compound  case  method  remark  QTAIM charge of the attacked Sr center [e]  Bader charge on the leaving O atom [e]  Bader charge q of the O from the incoming molecule [e]  Bader charge q(H) of the transferred atom [e]
amorphous SrTiO3  reaction Sr-O + H2O → Sr-OH + H-O of one molecule with one Sr-O bond, at one 2.41 Å bond picked for a low product, with the attacked Sr bonded to 7 O, and the leaving O to 1 Ti and 3 Sr at angles of 98°, 112° and 116° to the bond, at the transition state  r²SCAN+rVV10  a learned potential made the glass; other bonds change too; the attacked bond doesn't fully break  1.63  -1.33  -1.39  0.60